{"compound": "a-Al2O3 with a surface OH coverage of 7.2 per nm²", "system": "HCOOH adsorbed, 1.11 nm² cell", "method": "r2SCAN+rVV10", "remark": "includes a surface proton's move; one patch of a glass that a learned potential made; the slab has a lower form", "nearest-neighbor distance from the molecule's H to surface O [Å]": 1.36, "nearest-neighbor distance from the molecule's O to surface H [Å]": 1.62, "relative lengthening of the molecule's most elongated O-H bond upon adsorption [%]": 12, "Bader charge of the adsorbate [e]": -0.06}
{"compound": "Mg-doped polar orthorhombic Hf0.5Zr0.5O2 (Pca2₁) with Mg on 3.12% of cation sites and charge-compensating vacancies on 1.56% of O sites", "system": "(111) film at -1% biaxial strain, one quasi-random Zr16Hf15MgO63 cell, uniform polarization reversal with oxygen crossing the cation planes, through Pbcm", "method": "DFT (LDA)", "remark": "the same calculation in r2SCAN+rVV10 missed its lab check; real films switch at far lower fields", "forward-switching intrinsic Ec, from the steepest gradient of the energy–polarization path [MV/cm]": 16.0, "intrinsic coercive field from max. dE/dP along the path, backward switching [MV/cm]": 16.4}
{"compound": "surface reaction Al(C2H5)2(ads) + TiF4(ads) → Al(C2H5)2F(ads) + TiF3(ads) on Al-terminated Al3Ti(110)", "method": "rev-vdW-DF2", "remark": "this method puts whole depositions too far uphill", "reaction energy E_rxn, non-interacting separate adsorbates [eV]": 0.58}
{"compound": "wurtzite ZnO co-doped with Li (8.33% of cation sites) and Al (8.33% of cation sites)", "system": "stress-free, one quasi-random Zn40Li4Al4O48 cell", "method": "r2SCAN+rVV10", "remark": "not checked against measurements", "electromechanical coupling coefficient k_t² [%]": 9.0}
{"compound": "gas-phase reaction HN(CH3)2 + SiCl(OSiH3)3 → HCl + Si(OSiH3)3(N(CH3)2)", "system": "second reactant: a molecular model of a chloride; surface modeled: silica", "method": "transition-state theory with Eckart tunneling on ωB97M-V//ωB97X-D3(BJ)", "remark": "not checked against measurements; overstated, as the saddle lies below the reactants", "log10 of the per-collision reaction probability at 100 °C in the high-pressure limit": -8.8, "log10 of the per-collision reaction probability at 200 °C in the high-pressure limit": -8.6, "log10 of the per-collision reaction probability at 300 °C in the high-pressure limit": -8.4, "log10 of the per-collision reaction probability at 400 °C in the high-pressure limit": -8.2}
{"compound": "single gas-phase pair of neutral Fe and I atoms", "system": "lowest electronic state found, relative to the separate atoms", "method": "scalar-relativistic r2SCAN", "remark": "not checked against measurements", "interaction energy ΔE_int at 0.7 Å [eV]": 654.2, "interaction energy ΔE_int at 0.8 Å [eV]": 404.3, "interaction energy ΔE_int at 0.9 Å [eV]": 256.8, "interaction energy ΔE_int at 1 Å [eV]": 162.5, "interaction energy ΔE_int at 1.1 Å [eV]": 102.8, "interaction energy ΔE_int at 1.2 Å [eV]": 66.72}
{"compound": "Cu(111) (clean surface)", "system": "reaction [CH3S]* + Ru(EtCp)2 → EtCp* + [CH3S]Ru(EtCp)* (Ru(EtCp)2 = bis(ethylcyclopentadienyl)ruthenium) at a full inhibitor layer of methanethiol (bound by MeSH → CH3S* + ½ H2; 6.1 per nm²), 1.48 nm² cell, gas at 10 Pa", "method": "transition-state theory on optB88-vdW//r2SCAN+rVV10", "remark": "not checked against measurements; a lower path may exist; from a constrained structure, not a true saddle; with estimated vibrations", "lg(k/s⁻¹) for the reaction starting from the adsorbed state, 250 °C": -3.8}
{"compound": "6-atom Cu cluster on TiN(111), with a full layer of O in the places of the next N, and H on one O in three", "system": "lowest form found, unreacted with the surface", "method": "DFT-PBEsol", "remark": "the same calculation in r2SCAN+rVV10 missed its lab check; the intact adatom is only metastable; rests on an intact structure that is metastable against reacting with the surface; an idealized termination", "energy per atom to break the cluster up completely into isolated adatoms on the surface [eV]": 1.37, "detachment energy of one atom to an isolated adatom [eV]": 1.96}
{"compound": "aqueous cleavage of the Sb-O bond of Sb(OH)2-OSb(OH)2 (a cluster model of the native oxide of a III-V compound of Sb) by HF with H3O⁺", "system": "3 further explicit waters, etchant at 1 mol/L, its parts already together, associative path", "method": "r2SCAN-D4/SMD//B3LYP-D4", "remark": "this method missed its lab check; the change with temperature is unreliable; rough, as its top isn't a saddle", "log₁₀(k_TST/s⁻¹) per bond (80 °C, [preassociated etchant] = 1 M)": 7.8}
{"compound": "amorphous In-Ga-Zn oxide (In:Ga:Zn = 2:1:1)", "system": "Ga atom (bonded to 4 O; 2.82 Å from the defect) at interstitial H (charge -1; as a hydroxyl; nearest metals In at 2.6 Å, In at 2.7 Å, Zn at 2.8 Å, Ga at 2.8 Å and Zn at 3.2 Å)", "method": "DFT-r2SCAN", "remark": "such values missed their lab check; a learned potential made the glass; it may ionize in a larger cell; metals trap two of the electrons, and in HSE06 such forms are almost never as stable as charge +1", "⁷¹Ga NMR quadrupolar coupling parameter C_Q [MHz]": -26.0, "EFG tensor asymmetry": 0.84}
{"compound": "adsorbed CH2NH species on the N-terminated (10-11) facet of ε-phase TaN", "method": "rev-vdW-DF2", "shortest C–Ta bond length between adsorbate and surface [Å]": 2.26, "shortest N–Ta bond length between adsorbate and surface [Å]": 2.15, "d_C–H of the adsorbed species [Å]": 1.10, "d_C–N of the adsorbed species [Å]": 1.46, "d_N–H of the adsorbed species [Å]": 1.02}
{"compound": "amorphous Si3N4 with 4.3 NH2 and 4.3 NH per nm²", "system": "reaction [C2H2N3]* + HfCp(NMe2)3 → NMe2* + [C2H2N3]Hf(C5H5)(NMe2)2 (HfCp(NMe2)3 = (cyclopentadienyl)tris(dimethylamido)hafnium) at a full inhibitor layer of 1,2,4-triazole (bound by triazole + NH2* → C2H2N3* + NH3; 3.4 per nm²), less one molecule per cell,, 1.16 nm² cell", "method": "r2SCAN+rVV10", "remark": "one patch of a glass that a learned potential made; the slab has a lower form", "reacting Hf-N distance at the transition state (shorter of two) [Å]": 2.57, "longer reacting Hf–N bond distance at the saddle point [Å]": 2.93, "reacting N-Si distance at the transition state (shorter of two) [Å]": 1.91, "longer reacting N–Si bond distance at the saddle point [Å]": 2.47}
{"compound": "hydroxylated (-111) face of monoclinic-phase HfO2 bearing 2.3 terminal and 2.3 bridging OH groups per square nanometer", "system": "surface Hf atom (bonded to 6 O, and to N of the adsorbate; 1.5 Å below the adsorbate-free surface's top heavy atom) beside intact adsorbed SiMe2(NMe2)2, coverage 0.76 per nm²", "method": "r2SCAN+rVV10", "distance from Hf to its nearest bonded O neighbour [Å]": 2.08, "Hf-O bond length (max) [Å]": 2.22, "Hf–N bond length to the adsorbate [Å]": 2.63}
{"compound": "short-circuited Mo(110)/Hf0.5Zr0.5O2(001)/Mo(110) capacitor with a polar Pca2_1 film", "system": "8 cation planes thick, ordered alloy, bcc Mo strained to fit the film, abrupt single-domain model, polarization counted from cubic fluorite, with 1/6 O added for each outermost cation at its top interface, polarized away from the top interface, at the interface that the polarization points away from", "method": "r2SCAN+rVV10", "remark": "not checked against measurements", "out-of-plane separation Δz between the film's outermost cations and the electrode's terminating plane [Å]": 2.87, "rumpling of the electrode's first atomic plane [Å]": 0.28, "net charge of the nearer electrode half by Bader partitioning, normalised to interface area [e/nm²]": 4.37, "mean Bader charge on the outermost oxygen atoms of the film [e]": -1.23, "furthest extent of the film's oxygen beyond its last cation layer towards the electrode [Å]": 1.67}
{"compound": "diamond-cubic Ge", "space_group": "Fd-3m", "system": "C on Ge's site next to a vacancy of Ge, net spin 1 μB at charge -1 and 2 μB at charge -2", "method": "DFT-HSE06", "remark": "the spin is unsure; depends on the cell's size; such energies were too low in their lab check", "vertical emission energy for radiative capture of an electron by the defect in charge state -1 [eV]": 0.26, "vertical electron photoionization energy of the defect in charge state -2 [eV]": 0.43, "vertical transition energy for radiative hole capture, initial charge state -2 [eV]": 0.36, "E_abs for hole photoemission to the valence band from q = -1 (vertical) [eV]": 0.53}
{"compound": "breakup of surface-bound CH2C into adsorbed CH2 and a C adatom on the aluminum-terminated (110) face of gamma-phase TiAl", "method": "optB88-vdW//rev-vdW-DF2", "remark": "the same calculation in rev-vdW-DF2 missed its lab check", "energy barrier for the surface reaction from the adsorbed initial state [eV]": 1.32}